Computed values

DFT (PBEsol) run on NiGaO3 in P63/mmc, +1% biaxial strain in the (11-20) plane, other dimensions held finished: mean density of states in a window of roughly ±0.2 eV centred on E_F = 0.258 states/eV per atom, spin polarisation near the Fermi level = 99.21 %, largest local spin magnetic moment μ_spin = 0.772 Bohr magnetons, strain energy = 2.533 meV/atom, direction-averaged in-plane stress σ_ip (positive for tension) = 3.994 GPa
hybrid DFT (HSE06) run on YZn3Co2 in Cmmm finished: mean density of states in a window of roughly ±0.2 eV centred on E_F = 0.339 states/eV per atom, spin polarisation near the Fermi level = 30.47 %, largest local spin magnetic moment μ_spin = 1.818 Bohr magnetons